| compound | space group | method | remark | magnetic moment [μ_B/atom] |
|---|---|---|---|---|
| LiMg6InO8 | Fm-3m | r²SCANh | - | 0.00 |
| MgCd7Te16 | P-1 | r²SCAN+rVV10 | - | 0.00 |
| Au2 Lu1 Mg1 Sn2 | P-4m2 | DFT (r2SCAN) | - | 0.00 |
| Ba6 Li1 S6 Sc1 Te4 | P-3 | r²SCAN+rVV10 | - | 0.00 |
| chalcopyrite CdSnAs<sub>2</sub> | - | hybrid DFT (HSE06) | - | 0.00 |
| Ga2 Mo1 S2 | P6<sub>3</sub>/mmc | vdW-DF-cx | - | 0.00 |
| Ta2Nb4GaAl3 | P21 | r²SCAN+rVV10 | - | 0.00 |
| F6 N2 O2 Ti1 | P-3m1 | r²SCAN+rVV10 | - | 0.00 |
| C3 Cd2 Ti5 | R-3m | DFT (PBEsol) | - | 0.00 |
| Cd1 O3 Pd1 | Cmcm | r²SCAN+rVV10 | - | 0.00 |
| As2 Hg4 I4 Zn1 | I-4 | r²SCAN+rVV10 | - | 0.00 |
| Cl2 Zn1 | P-3m1 | HSE06+D3 | - | 0.00 |
| Be2 C3 Ti2 | R-3m | DFT (r2SCAN) | - | 0.00 |
| CsNpO4 | Pbcm | DFT (r2SCAN) | - | 0.00 |
| ZnSiSb2 | I-42d | HSEsol | - | 0.00 |
| Cr2 O16 Rb1 Tl1 V6 | P1 | r²SCAN+U | the magnetic order is undecided | 0.46 |
| Ge8 O2 Sr1 | P-3m1 | hybrid DFT (HSE06) | - | 0.00 |
| O11 Ta6 Ti2 | P-3m1 | r²SCAN+U | - | 0.00 |
| LaAuO2 | P2/c | DFT (r2SCAN) | - | 0.00 |
| SrMg2O3 | Immm | r²SCAN0 | - | 0.00 |
| Co1 Mg15 O16 | R-3m | r²SCAN+U | the magnetic order is undecided | 0.09 |
| Cs1 Cu1 F3 | I4/mcm | r²SCAN+U | - | 0.00 |
| Ag2 Al1 B1 O4 | I-4 | B3LYP | - | 0.00 |
| Bi1 Na1 O8 W2 | P-1 | r²SCAN+rVV10 | - | 0.00 |
| F2 N1 Y2 | P-3m1 | r²SCAN+D4 | - | 0.00 |
| F6 Mo1 Tl3 | C2/m | r²SCAN+U | the magnetic order is undecided | 0.30 |
| Co1 Si3 Sr1 | I4mm | DFT (r2SCAN) | - | 0.00 |
| In3 Mo2 S4 Sn3 | P3m1 | DFT (r2SCAN) | - | 0.00 |
| Pd1 Zn3 | I4/mmm | DFT (r2SCAN) | - | 0.00 |
| Sc1 Se3 Y1 | Pnma | DFT (PBEsol) | - | 0.00 |
| Ca1 Te2 Tl2 | R-3m | rev-vdW-DF2 | - | 0.00 |
| K2OsO2F4 | I4/mmm | r²SCAN+rVV10 | - | 0.00 |